crystal	case	theory	remark	result
Ru(acac)2(CO)₂* -> Ru(CH₃C(O)CHC(CH₂)O)(acac)(CO)₂* + H* on Ru(0001), Si precoverage 12.6 per nm²	1.59 nm² cell, acac: acetylacetonate	RPBE//rev-vdW-DF2	the layer has a lower arrangement that the search missed; the search may have missed a lower arrangement of the layer; DFT didn't follow the whole path; it binds differently on the clean surface	coverage-induced shift of the transition-state energy from its clean-surface value, both relative to the gas phase 1.96 eV
β-Si3N4(0001) with 6.0 NH2 and 6.0 NH per nm²	band of the symmetric N-H stretch of NH2 bonded to Si (one mode per cell) at the reacting site before the step N-HfCl3* + N2H4 → N-HfCl2(NHNH2)* + HCl (earlier: HfCl4 binds at N-H and loses Cl as HCl), 1.5 nm² cell	rev-vdW-DF2	-	mean internuclear distance r of the bonds taking part in the stretch 1.018 Å